Computed values

Q: What does r2SCAN+rVV10 give for the band of the O-H stretch of weakly hydrogen-bonded OH bonded to Si (the lower in wavenumber of 2 such; 4 modes per cell) at the reacting site after the step O-SiMe3* + BCl3 → O-BCl2* + SiMe3Cl (earlier: SiMe3(NMe2) binds at O-H and loses NMe2 as HNMe2) on α-cristobalite SiO2(101) slab bearing 4.9 single silanols (≡Si-OH) per square nanometer of surface (1.6 nm² cell) (remark: such values missed their lab check in r2SCAN+rVV10; the product may have lower forms)?
A: The intensity-weighted mean harmonic frequency is 3745 cm-1 and the ν̃_harm with H replaced by ²H is 2728 cm-1.